Calculated properties

MACE-MPA-0 (machine-learned potential) gives ScMn2AlC in P4/mmm (remark: doubtful: the cell and its end members may not have kept one structure) an energy of mixing from Mn3AlC and Sc3AlC in the Pm-3m structure of 121.0 meV/atom.